DFT-HSE06 gives the (110) face of orthorhombic Mg2GaVN4 (Pmn2_1, No. 31) (outermost layer Ga, subsurface N, from the bulk band edges) an EA of 1.91 eV. DFT-r2SCAN gives the (210) face of cubic In3GaP4 (P-43m, No. 215) (outermost layer a half-occupied layer of InGa, subsurface P, from the bulk band edges) an EA of 3.97 eV. r2SCAN+rVV10 predicts that the (100) surface of Ag2GeTe2S (Cmc21) (ending in Te over Ag, from the bulk band edges) has an EA of 4.75 eV. r2SCAN+U gives the (100) face of monoclinic Ni(BF4)F (C2/c, No. 15) (outermost layer F, subsurface NiBF3, from the bulk band edges) an EA of 3.91 eV. DFT-HSE06 predicts that the (31-1) face of monoclinic Cs2Li3I5 (C2/m, No. 12) (outermost layer Li, subsurface Cs, from the bulk band edges) has an EA of 1.02 eV. DFT-r2SCAN predicts that the (10-11) face of rhombohedral Ba3CaRuO6 (R-3c, No. 167) (outermost layer O, subsurface BaCa, from the bulk band edges) has an EA of 1.48 eV. DFT-HSE06 predicts that the (12-2) face of triclinic Cu2Mg7O9 (P-1, No. 2) (outermost layer Cu2Mg7O9, subsurface Cu2Mg7O9, from the bulk band edges) has an EA of 1.73 eV. DFT-HSE06 predicts that the (20-1) surface of SiSeS (C2/m) (ending in S over Se, from the bulk band edges) has an EA of 3.39 eV. DFT-r2SCAN predicts that the (0001) face of trigonal SrRhTeO6 (P-31c, No. 163) (outermost layer a half-occupied layer of Sr, subsurface 3 O, from the bulk band edges) has an EA of 3.19 eV. r2SCAN+rVV10 predicts that the (010) face of monoclinic C8H8CoN4O2S2 (P2_1/c, No. 14) (outermost layer H, subsurface H and C, from the bulk band edges) has an EA of 3.56 eV. DFT-HSE06 gives the (112) face of low-temperature tetragonal La2NiO4 (outermost layer O, subsurface a half-occupied layer of O, 2 Ni, 2 O and LaO, from the bulk band edges) an EA of 1.55 eV. DFT-HSE06 predicts that the (11-20) face of rhombohedral Sr6Ni5O15 (R32, No. 155) (outermost layer 3 Sr, subsurface 3 O, from the bulk band edges) has an EA of 2.30 eV.